Calculated properties

* orthorhombic TiGeO4 (Cmmm), temperature: 300, carriers: electrons, doping: 19: AMSET in r²SCAN with spin-orbit coupling mobility of electrons at 300 K by AMSET 95 cm²/(V s), Seebeck coefficient with 10¹⁹ electrons per cm³ at 300 K by AMSET -195 μV/K, peak power factor with electrons at 300 K by AMSET 6.7 μW/(cm K²)